First-principles data

compound	case	method	remark	result
gas-phase dissociation EtCOMe → CH3CO + C2H5	parent molecule: 2-butanone	ωB97M-V//ωB97X-D3(BJ)	not checked against measurements	bond dissociation energy (BDE) at 0 K 3.52 eV
Σ9 (221)[1-10] symmetric tilt grain boundary in CsCl-type RuAl	-	RPBE	not checked against measurements	σGB (grain boundary energy) 1.392 J m⁻²
bixbyite diindium trioxide	Cd atom occupying an In lattice site, charge -1, on the In site with 6 O at 2.13 to 2.23 Å	DFT-r2SCAN	such values missed their lab check, which had only other elements	In 3d core-electron binding energy shift ΔCEBE referenced to defect-free bulk (initial-state model, mean of 6 atoms at a distance of 3.4 Å from the defect centre) -0.42 eV; In 3d core-electron binding energy shift ΔCEBE referenced to defect-free bulk (initial-state model, mean of 3 atoms at a distance of 3.8 Å from the defect centre) -0.34 eV
OH-terminated amorphous HfO2 (6.7 OH nm⁻²)	reaction O-[C4H12NSi]* + Hf(OtBu)4 → O-Hf(OtBu)3* + [C4H12NSi]OtBu (Hf(OtBu)4 = tetrakis(tert-butoxo)hafnium) at a full inhibitor layer of bis(dimethylamino)dimethylsilane (bound by SiMe2(NMe2)2 + H* → SiC4H12N* + C2H7N; 1.7 per nm²), less one molecule per cell,, 1.19 nm² cell, gas at 10 Pa	transition-state theory on rev-vdW-DF2//r²SCAN+rVV10	not checked against measurements; crowded by its periodic images; from a constrained structure, not a true saddle; one patch of a glass that a learned potential made; with estimated vibrations	log10[k(250 °C)/s⁻¹] for the adsorbed precursor state reacting -3.3